Computed values

1. HfZrGeTiO8 (space group #3): GGA-PBE highest Γ-point phonon frequency of the simulation cell 794.2 cm⁻¹, mixing enthalpy with respect to C222 HfZr2TiO8 and C222 HfGe2TiO8 13.20 meV/atom
2. WSeTe (space group #164): HSE06@PBE calculated minimum direct energy gap 1.938 eV
3. Fe2Pt3PdNi2 (space group Cmmm), neutral Fe-on-Ni antisite, 32-atom cell: GGA-PBE mean outward NN displacement Δr around the defect 0.006 angstrom, maximum atomic displacement in the host lattice 0.015 angstrom
4. HfMoN2 (space group P-6m2), (11-20) surface, 10.8 Å film: GGA-PBEsol calculated E_gap 0.00 eV
5. Ba2Ti2S5O (space group #139): GGA-PBEsol mean atomic volume 20.0 Å³ per atom
6. ordered Ge0.5Sn0.5O2 (space group #65): GGA-PBEsol lattice parameter a 6.449 angstrom, lattice parameter b 6.561 angstrom, unit-cell edge length c 3.061 angstrom, density ρ 6.548 g cm⁻³, average nearest-neighbor distance 1.928 angstrom, shortest interatomic distance 1.881 angstrom
7. Na2S (space group #225), (110) facet, 11.3 Å thick layer: HSE06@PBE calculated E_gap 3.26 eV
8. Ta2O5 (space group Cmmm), (010) surface, 6.5 Å film: GGA-PBE (remark: doubtful: it includes the strain energy of another functional's geometry) specific surface energy 0.63 J m-2
9. Cs2InBiBr5Cl (space group I4mm): PBE+SOC (remark: doubtful: it includes the strain energy of another functional's geometry) mixing enthalpy with respect to Fm-3m Cs2InBiCl6 and Fm-3m Cs2InBiBr6 1.079 meV/atom
10. ordered W0.5Mo0.5O3 (space group #31), two-dimensional (2D) nanosheet, 1-layer-thick film: DFT-LDA effective mass of electrons 0.50 m_e
11. ordered GaTe0.25Se0.75 (space group #156), Al_{Ga} (site 2 of 4), substitution level 1/16: SevenNet-0+D3(BJ) (machine-learned potential) substitution energy -0.01 eV
12. TiO2-II (space group Pbcn), (010) surface, 5.5 Å film: Buckingham (force field) specific surface energy 1.83 J m-2 [measured: TiO2 (rutile, P42/mnm): mean surface energy = 2.2 J/m² (anhydrous surface)]